compound; theory; work of separation [J/m²]; shortest distance across [Å]; interface dipole [eV]
rhombohedral GeSb2Te4 (0001)/trigonal HfS2 (0001) junction; r2SCAN+rVV10; 0.26; 3.55; -0.63